DFT results

- monoclinic ZrO₂, Pd-for-Zr substitution (Pd_Zr), charge +1, spin 1/2, about C1 symmetry, nucleus: Zr with 7 O at 2.04 to 2.30 Å, 4.78 Å from the atom with the most spin: r2SCAN on HSE06 geometries (remark: not checked against measurements; a lower, rearranged state exists) quadrupolar coupling constant of ⁹¹Zr -27.7 MHz